Simulation summary

At the optB88-vdW//rev-vdW-DF2 level, the decomposition of surface-bound CH2N to surface-bound HCN and hydrogen adatom on Pt(111) (remark: the same calculation in rev-vdW-DF2 missed its lab check) shows a reaction barrier measured from the adsorbed reactant of 1.20 eV. At the PBE0-D3(BJ) on r2SCAN+rVV10 geometries level, the reaction Se-Se + H2 → Se-H + H-Se of one molecule with one Se-Se bond in As2Se3 glass (on average for 3 bonds taken as representative) (remark: the same calculation in r2SCAN+rVV10 missed its lab check on reaction energies; a learned potential made the glass; many such bonds gave no path) shows a ΔE_rxn (vs. free molecule + empty glass, negative = favourable) of -0.05 eV. According to LAK with a full core hole on r2SCAN geometries, an O atom (of a hydroxyl; neighbours Ga at 1.93 Å (which has 4 O), Zn at 2.06 Å (4 O), In at 2.31 Å (6 O); H at 0.982 Å; 0.98 Å from the defect) at interstitial H (charge +1; as a hydroxyl; nearest metals Ga at 2.4 Å, Zn at 2.5 Å, Ga at 2.7 Å, Zn at 2.8 Å and In at 2.9 Å) in amorphous InGaZnO_x (In/Ga/Zn molar ratio 1/1/2) (broadening of 1 eV, energy axis shifted so the ZnO peak matches experiment) (remark: not checked against measurements; a learned potential made the glass) has an O K-edge XAS peak cross-section (1st of 2 peaks) of 1.61 Mb and a σ_peak (O K-edge, 2nd of 2 peaks) of 1.01 Mb. At the DD-PBE0 on HSE06 geometries level, F on O's site next to a vacancy of O in HfO2 (space group Pca21) (charge 0, spin 1/2, on the O site with 3 Hf at a mean 2.10 Å and the O site with 4 Hf at a mean 2.18 Å, about C1 symmetry, nucleus: Hf with 6 O at 2.06 to 2.22 Å, 3.25 Å from the atom with the most spin) (remark: hardly checked against measurements for such a metal; the electron may be partly the host's own; the orbital term is left out, and may be large; the isotropic part lacks core polarization) shows a ¹⁷⁷Hf isotropic hyperfine parameter a_iso of -3.56 MHz and a ¹⁷⁷Hf anisotropic hyperfine parameter b (A∥ = a + 2b) of 5.71 MHz. At the HSE06 level, a defect pair of a P atom occupying a Si lattice site and a vacant Zr site in O4SiZr (space group I4_1/amd, tetragonal) (charge 0, spin 1/2, about C1 symmetry, nucleus: O with 1 Si at 1.70 Å and 1 Zr at 2.38 Å, with the most spin) (remark: this charge is never the stable one) shows a smallest-magnitude principal value of the ¹⁷O hyperfine tensor of 89.4 MHz, a principal component of A(¹⁷O) with the second-largest magnitude of 92.7 MHz, an oxygen-17 hyperfine interaction tensor eigenvalue farthest from zero of -303 MHz and an A_iso^core(¹⁷O) of 110 MHz. According to PBEsol on HSE06 geometries, a defect pair of a Be atom occupying an Al lattice site and a H interstitial in wurtzite AlN (charge -1, spin 1/2, about Cs symmetry, nucleus: Al with 4 N at 1.87 to 1.90 Å, 4.0 Å from the atom with the most spin) (remark: this charge is never the stable one) has an e²qQ/h of ²⁷Al of 1.99 MHz and a net unpaired spin inside the atomic Voronoi polyhedron of 0.011 electrons. According to r2SCAN+rVV10, the band of the Si-O stretch of OH bonded to Si (the lower in wavenumber of 2 such; 3 modes per cell) at the reacting site after the step Ge-O-H* + HfCl4 → Ge-O-HfCl3* + HCl (earlier: GeCl4 binds at O-H and loses Cl as HCl, then H2O replaces the grafted group's Cl with OH, releasing HCl (three times)) on α-cristobalite SiO2(101) surface with 4.9 single silanol groups per nm² (A_cell = 1.6 nm²) (remark: such values missed their lab check in r2SCAN+rVV10; the product may have lower forms) has an intensity-weighted mean harmonic frequency of 911 cm⁻¹ and a harmonic wavenumber after deuteration (H → D) of 927 cm⁻¹. According to r2SCAN on r2SCAN+rVV10 geometries, an isolated slab of 7 cation layers cleaved from bulk α-Al2O3 (corundum, R-3c) along the (0001) plane (indexed on a 4.8 × 4.8 × 13.0 Å cell, 2×2 supercell, clean, 1 La substituting for Al per 78 Å² cell in the outermost cation layer) (remark: the same calculation in r2SCAN+rVV10 missed its lab check) has a segregation energy relative to the film center (negative if favorable) of -4.903 eV per La. According to HSE06, a Fe interstitial in B-Nb2O5 (space group C2/c, monoclinic) (remark: a lower state may be missing; a further charge may be stable; the carriers may be the host's own; a charge may not be stable; this method missed its lab check) has a most positive stable charge of 6 e. According to PBEsol, the band of the bend of NH bonded to Ru and Si (mixed with the bend of CH bonded to two C and Ru; the higher in wavenumber of 2 such; one mode per cell) at the reacting site after the step N-H* + Ru(EtCp)(dmpd) → N-Ru(EtCp)* + Hdmpd (dmpd = 2,4-dimethylpentadienyl) on β-Si3N4(0001) surface terminated with 6.0 NH2 and 6.0 NH per nm² (A_cell = 1.5 nm²) (remark: such values missed their lab check in r2SCAN+rVV10; the product may have lower forms) has a harmonic wavenumber of 996 cm⁻¹. According to r2SCAN, Y_Ga at a c-type screw threading dislocation in GaN (space group P6_3mc, hexagonal) (Burgers vector b = [0001], ξ ∥ [0001], most stable core structure found, defect spacing of 10.4 Å along the dislocation line) has a dNN(Y) at the dislocation core, q = 0 of 2.23 angstrom, a Löwdin charge on Y at the dislocation core in charge state 0 of 1.14 e, a separation between the most favourable binding site and the centre of the dislocation core in charge state 0 of 2.5 angstrom and a percentage excess in Voronoi volume, in the pristine core, at its preferred site in charge state 0 of 2.4 %. According to LAK on r2SCAN geometries, an O atom (bonded to 3 Ga; 3.09 Å from the defect) at an O vacancy with one H 2.1 Å away (charge -1; as H on metal; the missing O was bonded to 1 In and 2 Ga; the metals nearest to the vacant site are Ga at 1.6 Å, Ga at 1.6 Å, In at 2.3 Å, Ga at 3.5 Å and Ga at 3.8 Å) in amorphous InGaZnO_x (In/Ga/Zn molar ratio 2/3/1) (remark: such values missed their lab check; a learned potential made the glass; metals trap two of the electrons, and in HSE06 such forms are almost never as stable as charge +1) has a C_Q(¹⁷O) of 5.24 MHz. At the HSE06 on r2SCAN geometries level, an O atom (bonded to 2 Ga; 2.64 Å from the defect) at an O vacancy with one H 2.6 Å away (charge -1; as H on metal; the missing O was bonded to 4 Ga; the metals nearest to the vacant site are Ga at 1.5 Å, Ga at 1.8 Å, Ga at 2.3 Å, Ga at 2.3 Å and Ga at 3.3 Å) in Ga2O3 in the amorphous phase (remark: such values missed their lab check; a learned potential made the glass; metals trap two of the electrons) shows a C_Q(¹⁷O) of -6.51 MHz. According to B2GP-PLYP-D3(BJ)//ωB97X-D3(BJ), the gas-phase dissociative ionization e⁻ + InCp3 → InCp2⁺ (rearranged) + Cp + 2 e⁻ (remark: not checked against measurements) has a thermodynamic energy threshold E_thr at 0 K of 8.42 eV. At the HSE06 (partly with r2SCAN force constants) + T-matrix and Boltzmann transport level, a Ti interstitial in zinc-blende AsGa (space group F-43m, cubic) (1 × 10^20 defects per cm^3, each with charge +1 and 3 unpaired electrons, no phonon scattering by free carriers) (remark: the same calculation in r2SCAN missed its lab check on dopants that give free carriers; the defect's scattering is probably a little low; leaves out scattering by the defect's spin or reorientation) shows a lattice thermal conductivity at 300 K with defect scattering from force-constant changes only (defect mass neglected) of 31.9 W m⁻¹ K⁻¹. At the r2SCAN+rVV10 level, a surface Ge atom (bonded to 2 Ge, and to O of the adsorbate; 0.2 Å above the adsorbate-free surface's top heavy atom) beside adsorbed atomic O on bare (100)-oriented germanium surface with asymmetric dimers in a primitive (2×2) pattern (areal coverage of 0.78 per square nanometer) (remark: a bond of the surface opens) shows a d_Ge-Ge of 2.59 angstrom and a bond length between surface Ge and adsorbate O of 1.85 angstrom. According to r2SCAN + one-dimensional multiphonon theory with HSE06 coupling, a Te atom occupying an O lattice site in sapphire (Al2O3) (M_tot = 0 μ_B at q = +2, M_tot = 1 μ_B at q = +1) (remark: such values missed their lab check badly, and real capture can be far faster) has a hole trapping cross-section at 300 K, direct multiphonon mechanism, trap charge +1 before capture of 2.8e-23 cm². According to LAK on r2SCAN geometries, 3C-SiC (F-43m) containing 3.0×10²¹ cm⁻³ of substitutional Tl_C (6.25% of the C sublattice) (neutral dopants in a periodic supercell, undoped r2SCAN lattice parameters, without SOC) (remark: not checked against measurements; its carriers are neither clearly free nor bound; the valence band edge is ill-defined) has a computed second-lowest minority-spin in-gap impurity band, mean energy above the VBM of 1.92 eV, a computed onset of the second-lowest minority-spin impurity band within the bandgap above E_VBM of 1.62 eV, a computed second-lowest minority-spin in-gap impurity band, top above E_VBM of 2.38 eV, an electron occupancy of the next-to-lowest minority-spin impurity band in the gap of 49 %, a Tl share of the second-lowest minority-spin impurity band in the gap of 31 % and a site-projected weight on the neighbors of Tl (second in-gap impurity band from the bottom, minority spin) of 26 %. According to r2SCAN+rVV10//rev-vdW-DF2, the reaction NH3* → NH2* + H* on Mo(321) precovered with 1.2 PhEt per nm² (1.67 nm² cell, PhEt: ethylbenzene) (remark: the same calculation in rev-vdW-DF2 missed its lab check on clean surfaces' barriers; any barrier to entering the layer is left out) has a TS energy vs. gas-phase reactant of -0.57 eV. At the detailed balance with unit sticking on optB88-vdW//rev-vdW-DF2 level, Al(N(CH3)2)2Cl adsorbed on Al-terminated D0₂₃-ZrAl3(110) (remark: the same calculation in rev-vdW-DF2 missed its lab check on binding energies) shows a log10(k_des/s⁻¹) at 200 °C of -11.5, a log10(k_des/s⁻¹) at 300 °C of -6.1 and a log10(k_des/s⁻¹) at 400 °C of -2.3. According to RPBE//rev-vdW-DF2, CH3CH2I(ads) → CH2CH2I(ads) + H(ads) on Ru(0001) at a F precoverage of 11.8 nm⁻² (lateral cell area: 1.02 nm²) (remark: the barrier may be far too high, as the path may not begin at the reactant's lowest pose; the clean surface's value is doubtful) has an ETS(covered) − ETS(clean), both relative to the gas phase of 2.72 eV. At the r2SCAN level, cubic BN (F-43m) with C on 6.25% of the B sites (5.3×10²¹ cm⁻³) (periodic array of neutral dopants, at the undoped r2SCAN lattice, a competing form, site symmetry -43m) (remark: not checked against measurements) shows an energy relative to the preferred configuration with 3m site symmetry of 0.56 eV, an interatomic distance from C averaged over its first nearest neighbors (1NN) of 1.512 angstrom and a C off-centering distance of 0.00 angstrom. At the RPBE level, vacancy-assisted diffusion of substitutional Au on Ni sites in fcc Ni (path: the lowest for long-range travel) (remark: this method missed its lab check) shows a ΔVm (> 0 if the migration barrier rises under compression) of 1.9 Å3, a lowest slope of migration energy vs. tensile biaxial strain in the (111) plane among hop orientations of -41 meV/%, a highest slope of migration energy vs. tensile biaxial strain in the (111) plane among hop orientations of -20 meV/%, a smallest signed change in migration barrier per unit tensile strain over all orientations, uniaxial stress along [100] of -81 meV/% and a (∂Em/∂ε)_max over orientations, uniaxial stress along [100], tension positive of 37 meV/%. At the ωB97M-V//ωB97X-D3(BJ) level, the gas-phase dissociative electron attachment e⁻ + MnCp(CO)2(N2) → MnCp(CO)(N2)⁻ + CO (remark: not checked against measurements; the double hybrid and the other functionals disagree; spin-contaminated) shows a thermodynamic energy threshold E_thr at 0 K of 0.85 eV.